Computed values

compound  symmetry  case  method  remark  result
CaAuBi2 (100)  No. 129  t_film = 11.7 Å  HSE06  -  E_vac − EF 3.89 eV
YPtPdIn  P-3m1  neutral Pt vacancy, 32-atom cell  AM05  -  density of states within about 0.4 eV of the Fermi energy 0.536 states/eV per atom
MnGeSe4  No. 10  -  rVV10  -  average volume per atom 22.7 Å³/atom
cubic BaSi2  -  Ba_i^{0}, 24-atom cell, Si-rich growth conditions  HSE06  doubtful: it includes the strain energy of another functional's geometry  defect formation energy 4.99 eV